1. AgC<sub>4</sub>N<sub>3</sub> in No. 46, Br<sub>Ag</sub>, on 1 of 4 sublattice sites: vdW-DF-cx substitutional energy 0.45 eV
2. Sn<sub>4</sub>S<sub>6</sub>SeTe in No. 156, Ta<sub>Sn</sub> (site 4 of 4), on 1 of 16 sublattice sites: optB88-vdW (remark: doubtful: it includes the strain energy of another functional's geometry) substitutional energy -2.13 eV
3. Cd2SnO4 in Pbam, H substituting for O (4-fold site), 1 in 16: r2SCAN+rVV10 substitutional energy 4.51 eV
4. Ca<sub>2</sub>AgGa<sub>6</sub>Sn in No. 21, Ba<sub>Ca</sub>, on 1 of 6 sublattice sites: PBEsol substitutional energy -0.35 eV
5. Ca<sub>2</sub>VIr<sub>3</sub> in No. 194, Mo<sub>V</sub>, on 1 of 6 sublattice sites: r2SCAN substitutional energy 0.53 eV
6. InAl4PAs4 in Cm, Se substituting for P, 1 in 5: LDA (remark: doubtful: it includes the strain energy of another functional's geometry) substitutional energy 0.57 eV
7. Zn<sub>4</sub>S<sub>3</sub>Se in No. 186, P<sub>Se</sub>, on 1 of 6 sublattice sites: r2SCAN substitutional energy 2.00 eV
8. PbSn<sub>3</sub>Se<sub>4</sub> in No. 65, P<sub>Se</sub> (next to 1 Pb and 5 Sn), on 1 of 16 sublattice sites: PBEsol (remark: doubtful) substitutional energy 1.09 eV